Computed values

Within DFT (LDA), monoclinic ordered Cd0.625Hg0.375Te (space group Pm) (-3% (010) biaxial strain) is found to have a mean in-plane stress, positive in tension of -1.655 GPa.
Within DFT-PBE, tetragonal ordered Ge0.5Si2.5N4 (space group I-4) (under biaxial strain of +3% in the (110) plane, other dimensions fixed) is found to have a mean in-plane stress, positive in tension of 15.71 GPa.
Ga6TeS2Se3 (space group P321) (-3.6% biaxial strain in the (0001) plane, other dimensions held) was studied in PBE+D3(BJ), where its mean in-plane stress, positive in tension equals -5.030 GPa.
Within DFT (r2SCAN), CoPdSbAs (space group Pmm2) (+2.4% biaxial strain in the (001) plane, other dimensions held) is found to have a mean in-plane stress, positive in tension of 6.370 GPa.